Simulation summary

r2SCAN+D3(BJ) predicts that monoclinic MoV<sub>2</sub>WSe<sub>8</sub> [Cm, No. 8] (biaxially strained by -1.6% in the (100) plane) has a volume of 19.6 Å³/atom. HISS predicts that FeMoCo16 [C2/m] has a calculated band gap of 0.00 eV.